B3LYP-D4/C-PCM with 12 explicit outer waters run on neutral complex [ReO₃(C₂H₄O₂)(OH)] in water, trigonal bipyramidal, singlet, ligand bound by 1 carboxyl O, protonated at carboxyl O; ligand, in any protonation state: acetate finished: mean coordination bond length ⟨Re–O(carboxyl)⟩ = 2.423 Å, d_avg(Re=O) = 1.720 Å, average Re–O(hydroxide) bond length = 1.844 Å, number of H-bonds donated to outer-shell waters = 2, hydrogen-bond number N_HB (donor: outer waters, acceptor: solute) = 5